Simulation summary

Crystal  Case  Functional  Remark  Result
sandwich of non-crystalline SiO₂ between tungsten (110) slabs enriched in oxygen by 1.8 atoms per nm²  W vacancy (in the electrode's outer plane; nearest its centre are O at 2.1 Å, O at 2.5 Å and W at 2.7 Å) in a stack  PBEsol on r2SCAN geometries  atoms' shifts narrowly missed their lab check; one small model of the interface; the stack has a lower, rebuilt form  initial-state contribution to the defect-induced O 1s binding-energy shift of an atom 3.8 Å from the defect's center 0.02 eV; initial-state contribution to the defect-induced O 1s binding-energy shift of an atom 4.0 Å from the defect's center -0.14 eV
SiO2 on Si(111)  interstitial H (charge +1; 1.4 Å into the amorphous SiO2 from the interface; nearest its centre are H at 0.0 Å, O at 1.0 Å and O at 1.8 Å) in a stack  PBEsol on HSE06 geometries  atoms' shifts narrowly missed their lab check; one small model of the interface  initial-state contribution to the defect-induced O 1s binding-energy shift of an atom 2.9 Å from the defect's center 0.58 eV; initial-state contribution to the defect-induced Si 2p binding-energy shift of an atom 3.0 Å from the defect's center 0.73 eV; initial-state contribution to the defect-induced O 1s binding-energy shift of an atom 3.2 Å from the defect's center 1.00 eV; initial-state contribution to the defect-induced O 1s binding-energy shift of an atom 3.4 Å from the defect's center 0.89 eV; initial-state contribution to the defect-induced Si 2p binding-energy shift of an atom 3.5 Å from the defect's center 0.52 eV; initial-state contribution to the defect-induced Si 2p binding-energy shift of an atom 3.6 Å from the defect's center 0.43 eV
o-phase Hf₀.₅Zr₀.₅O₂(100) on an amorphous SiO₂ layer  O vacancy (charge -2; 4.5 Å into the orthorhombic Hf0.5Zr0.5O2 from the interface; nearest its centre are Zr at 1.8 Å, Zr at 2.0 Å and Hf at 2.1 Å) in a stack  PBEsol on HSE06 geometries  atoms' shifts narrowly missed their lab check; one small model of the interface; the alloy is an ordered stand-in  defect-induced initial-state O 1s binding-energy shift averaged over 2 atoms 2.9 Å from the defect center (lower-valued of 2 site types at that distance) -0.28 eV; defect-induced O 1s core-level binding energy shift (initial-state approximation, single atom at 2.9 Å from the defect centre, higher-valued of 2 groups there) -0.18 eV; initial-state contribution to the defect-induced O 1s binding-energy shift of an atom 3.0 Å from the defect's center -0.33 eV; initial-state contribution to the defect-induced O 1s binding-energy shift of an atom 3.1 Å from the defect's center -0.21 eV; initial-state contribution to the defect-induced O 1s binding-energy shift of an atom 3.2 Å from the defect's center -0.13 eV; initial-state contribution to the defect-induced Hf 4f binding-energy shift of an atom 3.2 Å from the defect's center -0.35 eV
nitrided SiO2 on the polar faces of 4H-SiC  interstitial H (charge +1; 0.1 Å into the amorphous SiO2 from the interface at the C face (000-1) of 4H-SiC; nearest its centre are H at 0.0 Å, N at 1.0 Å and O at 2.3 Å) in a stack  PBEsol on HSE06 geometries  atoms' shifts narrowly missed their lab check; one small model of the interface  initial-state contribution to the defect-induced O 1s binding-energy shift of an atom 3.4 Å from the defect's center 0.40 eV
amorphous ZrO₂/amorphous SiO₂ heterostructure  O vacancy (charge 0; 3.1 Å into the amorphous SiO2 from the interface; nearest its centre are Si at 1.4 Å, Si at 1.4 Å and O at 2.2 Å) in a stack  PBEsol on HSE06 geometries  atoms' shifts narrowly missed their lab check; one small model of the interface  defect-induced O 1s BE shift without final-state effects (one atom 3.6 Å from the defect center, lower signed value of the 2 site types there) -0.02 eV; defect-induced O 1s core-level binding energy shift (initial-state approximation, single atom at 3.6 Å from the defect centre, higher-valued of 2 groups there) 0.06 eV; initial-state contribution to the defect-induced Si 2p binding-energy shift of an atom 3.6 Å from the defect's center -0.04 eV; initial-state contribution to the defect-induced O 1s binding-energy shift of an atom 3.7 Å from the defect's center -0.01 eV
amorphous Al₂O₃/amorphous InGaZn₄O₇ heterostructure  O vacancy with added F (charge +1; 1.0 Å into the amorphous InGaZn4O7 from the interface; nearest its centre are F at 0.0 Å, In at 2.1 Å and In at 2.1 Å) in a stack  PBEsol on HSE06 geometries  atoms' shifts narrowly missed their lab check; one small model of the interface; includes a wider rearrangement of the stack  initial-state contribution to the defect-induced O 1s binding-energy shift of an atom 3.6 Å from the defect's center 0.05 eV; initial-state contribution to the defect-induced Al 2p binding-energy shift of an atom 3.6 Å from the defect's center -0.16 eV; initial-state contribution to the defect-induced O 1s binding-energy shift of an atom 3.7 Å from the defect's center 0.15 eV
HfO₂/Si(001)  O vacancy (charge +2; 6.6 Å into the amorphous HfO2 from the interface; nearest its centre are O at 1.9 Å, Hf at 2.1 Å and Hf at 2.4 Å) in a stack  PBEsol on HSE06 geometries  atoms' shifts narrowly missed their lab check; one small model of the interface  defect-induced O 1s core-level binding energy shift (initial-state approximation, single atom at 3.2 Å from the defect centre, higher-valued of 2 groups there) 0.27 eV; initial-state contribution to the defect-induced O 1s binding-energy shift of an atom 3.4 Å from the defect's center 0.31 eV; initial-state contribution to the defect-induced Hf 4f binding-energy shift of an atom 3.5 Å from the defect's center 0.13 eV; initial-state contribution to the defect-induced Hf 4f binding-energy shift of an atom 3.6 Å from the defect's center 0.66 eV; initial-state contribution to the defect-induced O 1s binding-energy shift of an atom 3.7 Å from the defect's center 0.37 eV
amorphous ZrO₂/amorphous Al₂O₃ heterostructure  interstitial H (charge +1; 4.1 Å into the amorphous ZrO2 from the interface; nearest its centre are H at 0.0 Å, O at 1.0 Å and O at 2.3 Å) in a stack  PBEsol on HSE06 geometries  atoms' shifts narrowly missed their lab check; one small model of the interface  initial-state contribution to the defect-induced O 1s binding-energy shift of an atom 1.0 Å from the defect's center 1.37 eV; initial-state contribution to the defect-induced O 1s binding-energy shift of an atom 2.3 Å from the defect's center 0.12 eV; defect-induced O 1s BE shift without final-state effects (one atom 2.5 Å from the defect center, lower signed value of the 2 site types there) 0.02 eV; defect-induced O 1s core-level binding energy shift (initial-state approximation, single atom at 2.5 Å from the defect centre, higher-valued of 2 groups there) 0.14 eV; initial-state contribution to the defect-induced O 1s binding-energy shift of an atom 2.7 Å from the defect's center 0.06 eV; defect-induced Zr 3d BE shift without final-state effects (one atom 2.7 Å from the defect center, lower signed value of the 2 site types there) 0.18 eV